* a-In-Zn-O (cation ratio In:Zn = 1:5), In atom (bonded to 5 O; 2.73 Å from the defect) at interstitial H (charge +1; as a hydroxyl; nearest metals Zn at 2.4 Å, Zn at 2.5 Å, Zn at 2.5 Å, Zn at 2.6 Å and In at 2.7 Å): DFT-r2SCAN (remark: not checked against measurements; a learned potential made the glass; without the cell's charged background, about 0.2 eV higher per unit of positive charge; with the core hole its sign may differ) In 1s XPS binding energy shift (initial-state approximation) referenced to the mean of all In sites in the defect-free film 0.10 eV, initial-state In 1s core-level binding energy shift relative to the same atom in the defect-free structure 0.04 eV
* a-In-Ga-O (cation ratio In:Ga = 3:1), O atom (bonded to 3 In; 3.04 Å from the defect) at an O vacancy (charge 0; the missing O was bonded to 3 In; nearest metals In at 1.6 Å, In at 2.2 Å, In at 2.6 Å, In at 2.8 Å and Ga at 3.0 Å): LAK on r2SCAN geometries (remark: such values missed their lab check; a learned potential made the glass) C_Q (e²qQ/h) of ¹⁷O 4.31 MHz
* m-ZrO2 (-111) slab in vacuum (P21/c, 6 cation layers), 2 H2O on each face, 2 Al_Zr + 1 V_O per 44 Å² cell, dopants mid-film: r2SCAN+rVV10 (remark: not checked against measurements; sensitive to the arrangement of H) size of the change in the vacuum-level discontinuity caused by doping 0.01 eV
* a-In-Zn-O (cation ratio In:Zn = 5:1), O atom (bonded to 3 In and 1 Zn; 3.04 Å from the defect) at an O vacancy (charge 0; the missing O was bonded to 1 In and 2 Zn; nearest metals Zn at 1.6 Å, Zn at 1.6 Å, In at 1.8 Å, In at 3.1 Å and In at 3.6 Å): LAK on r2SCAN geometries (remark: such values missed their lab check; a learned potential made the glass) C_Q (e²qQ/h) of ¹⁷O -2.47 MHz